With PBEsol with the dimer method, we obtain for the Tl PKA in InP (ε = −1.6%) an activation energy Ea for return to the lattice site of 0.333 eV.
With PBEsol with the dimer method, we obtain for the Hg PKA in InP (ε = −2.5%) an activation energy Ea for return to the lattice site of 0.358 eV.
With VASP (LDA), we obtain for the Zn recoil in GaAs an activation energy Ea for return to the lattice site of 0.217 eV and a relaxation volume of the pair of -5.75 Å^3.
With PBEsol with the dimer method, we obtain for Tl knocked out of GaAs at −2% strain an activation energy Ea for return to the lattice site of 0.213 eV.
With PBEsol with the dimer method, we obtain for the Sn PKA in GaSb (ε = −2.5%) an activation energy Ea for return to the lattice site of 1.13 eV.
With PBEsol with the dimer method, we obtain for the Cd PKA in GaN (ε = −2.5%) an activation energy Ea for return to the lattice site of 0.523 eV.
With VASP (LDA), we obtain for the Al PKA in InSb (ε = +0.3%) an activation energy Ea for return to the lattice site of 0.326 eV and a relaxation volume of the pair of -15.0 Å^3.